We ran PET-OMAD-S (machine-learned potential) on a substitutional Pd impurity at the Pt site (PdPt) (site 1 of 2) in D024 TiPt3 (space group P63/mmc, #194) (1 in 24) and found that its energy of substitution is 0.18 eV.
When a substitutional O impurity at the C site (OC) (site 1 of 3) in TiHfCN (space group P4mm, #99) (1 in 12) is calculated with r²SCAN, the energy of substitution is -3.53 eV.
When a substitutional S impurity at the P site (SP) in W3P (space group C2, #5) (1 in 8) is calculated with GGA-PBEsol, the energy of substitution is 1.28 eV.
We ran GGA-PBEsol on a substitutional La impurity at the Sr site (La(Sr)) in SrTiVO5 (space group C2/c, #15) (1 in 4) and found that its energy of substitution is -0.52 eV.
When a substitutional Au impurity at the Pt site (AuPt) in Hf6PtGe2 (space group P31m, #157) (1 in 6) is calculated with GGA-PBEsol, the energy of substitution is 1.26 eV.
When a substitutional Ca impurity at the Sc site (CaSc) (site 1 of 2) in cubic Sc2O3 (space group Ia-3, #206) (1 in 16) is calculated with r2SCAN+D3(BJ)-ATM, the energy of substitution is 4.47 eV.
We ran r²SCAN on Mn substituting for Mo in MoAl5 (space group P6322) (1 in 6) and found that its energy of substitution is 1.33 eV.
When Te substituting for Se (site 1 of 5) in Ta2W3S5Se5 (space group Cm) (1 in 15) is calculated with optB86b-vdW (remark: doubtful: it includes the strain energy of another functional's geometry), the energy of substitution is 0.84 eV.